First-principles data

crystal & space group & system & experiment & theory & result \\
\hline
rhombohedral IrPtNiSi3 & R3m & - & - & GGA-PBEsol & lowest zone-centre optic mode frequency (negative when imaginary) 82.04 1/cm \\
rhombohedral BaSrPtGa & R3m & - & - & HSE06 & lowest zone-centre optic mode frequency (negative when imaginary) 52.62 1/cm \\
rhombohedral GeNH6F & R3m & - & - & rVV10 & lowest zone-centre optic mode frequency (negative when imaginary) -210.8 1/cm \\
tetragonal Li2CdI4 & I-42m & - & - & HSE06 & lowest zone-centre optic mode frequency (negative when imaginary) 37.61 1/cm \\
monoclinic Ba4AgAs & P2/m & - & - & rVV10 & lowest zone-centre optic mode frequency (negative when imaginary) 29.32 1/cm \\
tetragonal TiW2Ir & P42/mmc & - & - & PET-OMat-S (machine-learned potential) & lowest zone-centre optic mode frequency (negative when imaginary) 94.77 1/cm \\
orthorhombic V2B3 & Cmcm & (001) in-plane biaxial strain of +2%, no out-of-plane cell relaxation & - & GGA-PBEsol & lowest zone-centre optic mode frequency (negative when imaginary) 182.8 1/cm \\
cubic Rb2HgTe & Fm-3m & - & - & GGA-PBEsol & lowest zone-centre optic mode frequency (negative when imaginary) 33.97 1/cm; mean electronic dielectric constant ε∞ 6.571; directionally averaged long-wavelength refractive index 2.563; birefringence (ne − no) 0.000 \\
monoclinic Hf2TiMoN4 & P2/m & - & - & MACE-MPA-0 (machine-learned potential) & lowest zone-centre optic mode frequency (negative when imaginary) -43.90 1/cm \\
trigonal Al3NPAs & P3m1 & uniaxial [1-100] strain of -1% & - & r²SCAN & lowest zone-centre optic mode frequency (negative when imaginary) 53.42 1/cm \\
rhombohedral Zn4S3Te & R3m & uniaxial [0001] strain of -1.5% & - & r²SCAN & lowest zone-centre optic mode frequency (negative when imaginary) 41.38 1/cm \\
orthorhombic Sr2PdO4 & Cmmm & - & - & GGA-PBEsol & lowest zone-centre optic mode frequency (negative when imaginary) 93.99 1/cm \\
orthorhombic PbCdTe2 & Pmc21 & - & - & PET-OMat-S (machine-learned potential) & lowest zone-centre optic mode frequency (negative when imaginary) 15.38 1/cm \\
tetragonal Sc2S & P4/nmm & biaxially strained by +1.5% in the (100) plane & - & PET-OMat-S (machine-learned potential) & lowest zone-centre optic mode frequency (negative when imaginary) 87.36 1/cm \\
monoclinic Ag3Cd2BiO6 & C2/m & - & - & r²SCAN & lowest zone-centre optic mode frequency (negative when imaginary) 36.67 1/cm \\
rhombohedral KAsF6 (potassium hexafluoroarsenate(V)) & R-3 & - & - & r²SCAN & lowest zone-centre optic mode frequency (negative when imaginary) 56.99 1/cm \\
cubic GaP (gallium monophosphide) & Pa-3 & - & GaP (F-43m): thermal conductivity 110 W/(m K) (298 K, undoped) & r²SCAN & lowest zone-centre optic mode frequency (negative when imaginary) 95.06 1/cm; isotropic average of the lattice thermal conductivity tensor at 300 K 30.60 W/(m K); average lattice thermal conductivity of the isotopically pure crystal at 300 K 31.50 W/(m K) \\
tetragonal Ba2TaO4 & I4/mmm & external pressure of 2 GPa & - & optB88-vdW & lowest zone-centre optic mode frequency (negative when imaginary) 98.80 1/cm \\
Mo4S7Te & R3m & - & - & PET-OMat-S (machine-learned potential) & lowest zone-centre optic mode frequency (negative when imaginary) 88.20 1/cm \\
rhombohedral Sc2Rh3Ge & R-3m & - & - & GGA-PBEsol & lowest zone-centre optic mode frequency (negative when imaginary) 21.50 1/cm; phonon contribution to the basal-plane electrical resistivity at 300 K 75.11 μΩ-cm; phonon-induced electrical resistivity in the c direction at 300 K 21.52 μΩ-cm; electron-phonon coupling strength λ 0.741; electron mean free path λ (300 K) 3.237 nm \\
tetragonal ZrHfSn & P4/nmm & - & - & PET-MAD-S 1.6 (machine-learned potential) & lowest zone-centre optic mode frequency (negative when imaginary) 80.70 1/cm \\
tetragonal CsCaTlF4 & I4mm & - & - & GGA-PBEsol & lowest zone-centre optic mode frequency (negative when imaginary) -67.19 1/cm; mean electronic dielectric constant ε∞ 2.760; directionally averaged long-wavelength refractive index 1.661; birefringence (ne − no) 0.008 \\
cubic Ba2LuPO6 & Fm-3m & biaxially strained by +0.8% in the (001) plane & - & PET-MAD-S 1.6 (machine-learned potential) & lowest zone-centre optic mode frequency (negative when imaginary) 142.2 1/cm \\
monoclinic Cd2HgSeTe2 & Cm & applied [001]–[010] shear of +1.12% & - & Stillinger-Weber (force field) & lowest zone-centre optic mode frequency (negative when imaginary) 55.96 1/cm \\